DFT results

HSE12s run on V-Ag-Al compound VAgAl2 [P4/mmm], (110)-oriented surface, 7.8 Å film finished: near-Fermi-level density of states (DOS, window half-width ≈ 0.2 eV) = 0.350 states/eV per atom
DFT-PBEsol run on molybdenum bismuth fluoride (MoBiF6) [R-3], Pb at the Bi position (Pb_Bi), 1 in 4 finished: substitution energy = -0.83 eV
DFT-r2SCAN run on ordered Cd0.4Zn0.6O [Imm2], Al at the Zn position (Al_Zn) (site 1 of 2), 1 in 9 finished: substitution energy = -3.60 eV
DFT-PBEsol run on La4Pt3Au [Pmm2], neutral La interstitial, 32-atom cell finished: near-Fermi-level density of states (DOS, window half-width ≈ 0.4 eV) = 0.755 states/eV per atom
DFT-r2SCAN run on hexagonal Ni3In, Pb at the In position (Pb_In), 1 in 6 finished: lattice parameter along the a axis = 5.307 Å, cell parameter along the c axis = 4.189 Å, average distance from the impurity site to the 12 nearest atoms = 2.675 Å, change in cell volume per atom = 0.870 %
DFT-HSE06 run on Rb2PtH6 [Fm-3m], (110) surface, 8.9 Å film finished: surface energy σ = 0.19 J m⁻²
optPBE-vdW run on BaAlBO3F2 [P-62c], As substituting for O, 1 in 18 (remark: doubtful: it includes the strain energy of another functional's geometry) finished: substitution energy = 8.53 eV
r2SCANh run on tin fluoride (SnF3) [C2/c], Cl at the F position (Cl_F) (site 1 of 3), 1 in 36 finished: computed maximum bandgap in the neighbourhood of the Fermi energy = 4.040 eV, computed HOMO-LUMO gap = 4.040 eV
rVV10 run on tantalum molybdenum selenide (TaMo4Se10) [P1], vanadium at the Mo position (site 3 of 4), 1 in 8 finished: substitution energy = -0.06 eV
DFT-r2SCAN run on B8 MgTe(11-20) slab, 12.5 Å film finished: electron affinity (EA) = 3.82 eV
optB88-vdW run on Ti-Zn-Al compound Ti2Zn3Al3 [Pmmm], neutral vacant Al site (Va_Al) (site 2 of 3), 32-atom cell (remark: doubtful: the average over energy may be far from the value at the Fermi level itself, and can even change the other way) finished: near-Fermi-level density of states (DOS, window half-width ≈ 0.4 eV) = 0.452 states/eV per atom
r2SCANh run on ordered Mg0.2Cd0.8S [I-4m2], Se at the S position (Se_S) (site 2 of 3), 1 in 15 finished: computed maximum bandgap in the neighbourhood of the Fermi energy = 2.367 eV, computed HOMO-LUMO gap = 2.367 eV
r2SCAN+D3(BJ)-ATM run on Ti-Al compound Ti2Al [P-62m], (10-10)-oriented surface, 13.0 Å film finished: surface energy σ = 2.10 J m⁻²
rev-vdW-DF2 run on SrCaMgPAs [Cmc21], neutral vacant As site (Va_As), 60-atom cell, from the pure elements (remark: doubtful: it includes the strain energy of another functional's geometry) finished: E_f = 3.93 eV
DFT-r2SCAN run on magnesium lead tin sulfide (MgPb2Sn2S5) [R3m] finished: E_f = -0.73 eV per atom
DFT-HSE06 run on Sc-Ir-Ni-Sn compound Sc3Ir2NiSn3 [P31m], neutral Sn-on-Ir antisite (Sn_Ir), 27-atom cell finished: near-Fermi-level density of states (DOS, window half-width ≈ 0.4 eV) = 0.261 states/eV per atom